DFT results

HfZr3Mo2Si4 [Amm2], -2% biaxial strain parallel to (001) by r²SCAN => energy relative to the unstrained cell 15.15 meV/atom, mean in-plane stress, positive in tension -7.335 GPa
cubic Laves phase Au2Pb, -1.5% biaxial strain parallel to (001) by AM05 => energy relative to the unstrained cell 3.659 meV/atom, mean in-plane stress, positive in tension -1.410 GPa
Pb3CdSSe3 [P4mm], ε_biax = +1% in the (001) plane, all other strains zero by PET-OMat-S (machine-learned potential) => energy relative to the unstrained cell 2.144 meV/atom, mean in-plane stress, positive in tension 1.197 GPa
InAlWO6 [P-31c], -1.2% biaxial strain parallel to (11-20) by GGA-PBEsol => energy relative to the unstrained cell 3.302 meV/atom, mean in-plane stress, positive in tension -3.703 GPa